Computed values

| compound | symmetry | functional | calculated gap between filled and empty levels [eV] |
|---|---|---|---|
| Sc3AlN4 | No. 10 | PBEsol | 0.152 |